First-principles data

1. Heusler TiRu2Ga: DFT (PBEsol) DOS within ~0.2 eV of E_F 0.874 states/eV per atom, average Fermi velocity 3.380 10⁵ m/s
2. tetragonal NbWRhAl in P4mm: WC DOS within ~0.2 eV of E_F 0.773 states/eV per atom, average Fermi velocity 3.115 10⁵ m/s
3. monoclinic Zn2GaAl in C2/m: AM05 DOS within ~0.2 eV of E_F 0.311 states/eV per atom, average Fermi velocity 13.35 10⁵ m/s
4. orthorhombic InAl3N3P in Amm2: DFT (r2SCAN) DOS within ~0.2 eV of E_F 0.082 states/eV per atom
5. tetragonal WMoGa in I4mm: DFT (r2SCAN) DOS within ~0.2 eV of E_F 0.779 states/eV per atom, average Fermi velocity 3.748 10⁵ m/s, orientationally averaged unscreened plasma frequency 5.272 eV, basal-plane Drude plasma energy ħω_p 4.863 eV, unscreened plasma frequency along c 6.007 eV, direction-averaged ρλ 9.077 10⁻¹⁶ Ω m²
6. tetragonal LiTi2As3 in P-4m2: OFR2 DOS within ~0.2 eV of E_F 0.425 states/eV per atom
7. rhombohedral Sc3C2 in R-3m: hybrid DFT (HSE06) DOS within ~0.2 eV of E_F 0.196 states/eV per atom
8. tetragonal AgCu2AlS4 in I-42m: PBEsol+D3(BJ) DOS within ~0.2 eV of E_F 0.692 states/eV per atom
9. hexagonal CrN in P-6m2, at the lattice parameters of MoN: DFT (LDA) DOS within ~0.2 eV of E_F 0.877 states/eV per atom, average Fermi velocity 2.762 10⁵ m/s, largest local spin magnetic moment μ_spin 0.000 μ_B [experiment: unstrained CrN (orthorhombic, Pnma): ordered moment 2.4 μB (for Cr)]
10. Cu3Au-type Ni3Mn: DFT (PBEsol) DOS within ~0.2 eV of E_F 1.141 states/eV per atom, spin polarisation near the Fermi level 12.26 %, largest local spin magnetic moment μ_spin 3.060 μ_B [experiment: ordered moment 3.18 μB (for Mn, ordered alloy, average Mn moment)]
11. orthorhombic MnPt5 in Cmmm, under biaxial strain of +2% in the (010) plane: DFT (r2SCAN) DOS within ~0.2 eV of E_F 0.820 states/eV per atom, spin polarisation near the Fermi level 20.76 %, largest local spin magnetic moment μ_spin 4.180 μ_B, E_strain 10.21 meV atom⁻¹, average in-plane normal stress (+ tensile, − compressive) 5.106 GPa
12. IrAuSn4 in P4/mmm: hybrid DFT (HSE06) DOS within ~0.2 eV of E_F 0.324 states/eV per atom
13. tetragonal WNi3 in I4/mmm: PBEsol+SOC DOS within ~0.2 eV of E_F 0.680 states/eV per atom
14. hexagonal Mg4IrRhSn2 in P-6m2: LAK DOS within ~0.2 eV of E_F 0.383 states/eV per atom
15. AgVGe in P4/nmm, on the lattice of MgVGe: DFT (PBEsol) DOS within ~0.2 eV of E_F 0.957 states/eV per atom, orientationally averaged unscreened plasma frequency 4.184 eV, basal-plane Drude plasma energy ħω_p 4.643 eV, unscreened plasma frequency along c 3.068 eV, direction-averaged ρλ 10.26 10⁻¹⁶ Ω m², (ρλ)_ab 8.495 10⁻¹⁶ Ω m²
16. rhombohedral V2ZnN in R-3m: optB88-vdW DOS within ~0.2 eV of E_F 0.655 states/eV per atom, average Fermi velocity 2.902 10⁵ m/s